First-principles data

[HSE06] RuBi₂ [Pnnm]: calculated minimum direct energy gap = 0.56 eV
[r2SCAN+U] Na₄Ni₃F₁₂ [R3̄]: calculated minimum direct energy gap = 0.93 eV
[HSE06] PON [P212121]: calculated minimum direct energy gap = 6.09 eV
[HSEsol] ordered K₁.₅Na₀.₅S [P2₁/m]: calculated minimum direct energy gap = 3.46 eV, mass per unit volume = 2.10 g/cm3, E_compound − E_competing phases = 14 meV per atom
[HSE06] ScHf₃N₅ [Cm]: calculated minimum direct energy gap = 2.04 eV
[HSE06] ThTeI2 [C2/m]: calculated minimum direct energy gap = 1.83 eV
[r²SCAN] BiCuF₆ [P2₁/c]: calculated minimum direct energy gap = 0.93 eV
[r²SCAN] Ba₂InRuO₆ [Fm3̄m]: calculated minimum direct energy gap = 1.42 eV
[HSE06] NaZnSb [P4/nmm]: calculated minimum direct energy gap = 0.07 eV
[HSEsol] AsP₃ [R3m]: calculated minimum direct energy gap = 3.27 eV, mass per unit volume = 2.59 g/cm3, E_compound − E_competing phases = 229 meV per atom
[HSE06] Ra2BiTaO6 [R32]: calculated minimum direct energy gap = 3.05 eV, mass per unit volume = 9.47 g/cm3, E_compound − E_competing phases = 29 meV per atom
[HSE06] Hg₂SiO₄ [P4₂/n]: calculated minimum direct energy gap = 4.52 eV, mass per unit volume = 5.47 g/cm3, E_compound − E_competing phases = 34 meV per atom